Simulation summary

C (Fd-3m, No. 227), substitutional Li, +1 charge state, spin-1, near-C_3v symmetry by DD-PBE0 on HSE06 geometries (remark: such values missed their lab check; may be spin-contaminated; not corrected for spin contamination) -> electron spin dipole-dipole part of the fine-structure parameter D 5696 MHz, absolute value of the rhombic ZFS parameter E (spin-spin part) 0.00 MHz